First-principles data

* RbScF₄ (space group P4/mmm, no. 123): r2SCAN+rVV10 heat of formation -3.88 eV/atom
* CaAl2Se4 (space group I-4): PET-MAD, harmonic, on a structure that the potential relaxed and DFT didn't minimum optical mode frequency at Γ from a machine-learning force field (MLFF, imaginary modes negative) 78 cm-1, ω_max(Γ) (MLIP, no LO-TO splitting) 395 cm-1, lowest phonon frequency at cell-doubling wavevectors from a machine-learning potential (negative if imaginary) -40 cm-1, most negative phonon frequency (MLIP, 0 if no imaginary modes) -41 cm-1, phonon ω_max (MLIP) 431 cm-1
* Ni₂PdO₃ (space group P3̄m1, no. 164): r2SCAN+U calculated bandgap 1.21 eV
* PrOs4B4 (space group P42/n): PBE density 13.43 g/cc, E_compound − E_competing phases -37 meV atom⁻¹, D(EF) 0.76 per eV per atom
* YAgTe₂ (space group P3m1, no. 156): r2SCAN+rVV10 density 5.99 g/cc, cohesive energy per atom 4.18 eV/atom; vs expt.: density = 6.6 g/cm³ (trigonal, CuScS2 type, X-ray)
* Ce₂Ni₂In (space group P4/mbm, no. 127): r2SCAN density 8.38 g/cc, cohesive energy per atom 4.38 eV/atom, D(EF) 1.32 per eV per atom
* CsReF₄ (space group I4/mcm, no. 140): r2SCAN+rVV10 largest site-resolved magnetic moment 1.81 μ_B, magnetization 0.00 T, energetic preference for ferromagnetism over the lowest-lying alternative ordering -32 meV per magnetic atom
* NaAgMnI₄ (space group I4̄, no. 82): r2SCAN largest site-resolved magnetic moment 4.44 μ_B, magnetization 0.00 T, energetic preference for ferromagnetism over the lowest-lying alternative ordering -1 meV per magnetic atom
* CrTi₂Te₄ (space group C2/m, no. 12): r2SCAN density 6.17 g/cc, E_compound − E_competing phases -8 meV atom⁻¹, cohesive energy per atom 3.88 eV/atom, D(EF) 0.26 per eV per atom
* NbPtBe (space group Pnma, no. 62): r2SCAN magnetic moment per atom 0.00 μ_B/atom
* La₂PdGe₆ (space group Cm, no. 8): r2SCAN atomic volume 22.3 Å^3/atom
* KCaH₃ (space group Pnma, no. 62): r2SCAN atomic volume 17.5 Å^3/atom
* MgSe (space group P6₃/mmc, no. 194): r2SCAN+rVV10 heat of formation -1.41 eV/atom; vs expt.: MgSe (rocksalt, Fm-3m): formation enthalpy = -272.3 kJ/mol (298 K)
* BaLu2F8 (space group C2/m): PBE0 atomic volume 13.7 Å^3/atom
* NaSr₂TcH₆ (space group Fm3̄m, no. 225): r2SCAN magnetic moment per atom 0.00 μ_B/atom
* EuPtAl (space group Pnma): r2SCAN bulk modulus 87 GPa
* ZrSnF₆ (space group R3̄, no. 148): r2SCAN+U density 3.27 g/cc, E_compound − E_competing phases 82 meV atom⁻¹; vs expt.: ZrSnF6 (phase not stated): density = 4.21 g/cm³ (298 K)
* Ca₂PCl (space group R3̄m, no. 166): evGW0 from PBE Eg^dir (evGW₀) 3.06 eV
* RbMnP (space group P4/nmm, no. 129): r2SCAN heat of formation -0.66 eV/atom
* KZn₂(BO₃)Br₂ (space group R32, no. 155): r2SCAN heat of formation -1.93 eV/atom
* Ca₃Gd₂Nb₅N₁₀ (space group R3̄m, no. 166): r2SCAN (remark: the magnetic order is undecided) largest site-resolved magnetic moment 6.87 μ_B, magnetization 0.63 T, abs((N_↑ − N_↓)/(N_↑ + N_↓)) at EF 2 %, energetic preference for ferromagnetism over the lowest-lying alternative ordering 0.4 meV per magnetic atom
* tetragonal LaSeF: r2SCAN, fully quasi-harmonic mean linear thermal expansion coefficient at room temperature within the full quasi-harmonic approximation (r2SCAN) 15.5 ppm/°C
* KLiMoO₄ (space group P6₃, no. 173): PBE calculated bandgap 4.43 eV
* RbPbBr3 (space group R-3): r2SCAN+rVV10 magnetic moment per atom 0.00 μ_B/atom